r²SCAN+D3(BJ)-ATM run on TaV2SnS8 [P2/m], Ga substituting for V (site 2 of 2), 1 in 4 finished: density of states within about 0.4 eV of the Fermi level = 0.303 states/eV per atom, spin polarisation near the Fermi level = 74.27 %, net spin moment of the cell = 3.971 μB, largest spin moment on one atom = 1.601 μB
DFT (PBEsol) run on cubic Ti₄Cu₃O₁₂ [Im3̄, cubic], neutral copper monovacancy (V_{Cu}), 38-atom supercell finished: density of states within about 0.4 eV of the Fermi level = 0.449 states/eV per atom
r²SCAN+D3(BJ)+SOC run on Hf3Cu4Si4 [C2/m], neutral H interstitial, 33-atom cell finished: density of states within about 0.4 eV of the Fermi level = 0.357 states/eV per atom
r2SCAN meta-GGA run on Ir2PdSn4 [R-3m], Zn substituting for Sn (6-fold site), 1 in 16 finished: density of states within about 0.4 eV of the Fermi level = 0.414 states/eV per atom
HSE12 run on monoclinic Al₄Ta₂C₅ [C2/m, monoclinic], neutral carbon monovacancy (V_{C}) (next to 3 Al and 3 Ta), 33-atom supercell finished: density of states within about 0.4 eV of the Fermi level = 0.106 states/eV per atom
r2SCAN meta-GGA run on tetragonal ordered Si₁.₅Ge₀.₅C [P4̄m2, tetragonal], neutral germanium monovacancy (V_{Ge}), 48-atom supercell (remark: doubtful) finished: density of states within about 0.4 eV of the Fermi level = 0.154 states/eV per atom
WC run on monoclinic HfTi₂N₃ [C2/m, monoclinic] finished: density of states within about 0.4 eV of the Fermi level = 0.386 states/eV per atom
optB88-vdW run on A15 Ta₃Sn finished: density of states within about 0.4 eV of the Fermi level = 1.001 states/eV per atom
HSEsol run on tetragonal La₄Pt [I4/m, tetragonal], neutral platinum monovacancy (V_{Pt}), 25-atom supercell finished: density of states within about 0.4 eV of the Fermi level = 1.092 states/eV per atom
r²SCAN+SOC run on tetragonal Ru₂Ni₃PtAl₆ [P4/mmm, tetragonal] finished: density of states within about 0.4 eV of the Fermi level = 0.363 states/eV per atom
DFT (PBEsol) run on orthorhombic Nb₃VMo₂Si₄ [Amm2, orthorhombic] finished: density of states within about 0.4 eV of the Fermi level = 0.686 states/eV per atom, energy of mixing from Nb2MoSi2 and V2MoSi2 in the P4/mbm structure = 12.61 meV/atom
AM05 run on cubic Ni₃Si [Pm3̄m, cubic], substitutional cadmium on the nickel site (Cd_{Ni}), 1 of 24 replaced finished: density of states within about 0.4 eV of the Fermi level = 0.491 states/eV per atom
r2SCAN meta-GGA run on Ni2GaGeO6 [R3], neutral O vacancy (site 1 of 2), 40-atom cell finished: density of states within about 0.4 eV of the Fermi level = 0.183 states/eV per atom, spin polarisation near the Fermi level = 80.27 %, net spin moment of the cell = 12 μB, largest spin moment on one atom = 1.582 μB
r2SCAN meta-GGA run on orthorhombic Ba₆Cu₃AlGa₂₀ [C222, orthorhombic] (remark: doubtful) finished: density of states within about 0.4 eV of the Fermi level = 0.332 states/eV per atom
SOGGA run on orthorhombic Pt₃AgCu₂Al₂ [Pmmm, orthorhombic], substitutional cadmium on the copper site (Cd_{Cu}), 1 of 8 replaced finished: density of states within about 0.4 eV of the Fermi level = 0.270 states/eV per atom
r2SCAN meta-GGA run on Hf6PdAs2 [P31m], Y substituting for Hf (4-fold site), 1 in 18 finished: density of states within about 0.4 eV of the Fermi level = 0.566 states/eV per atom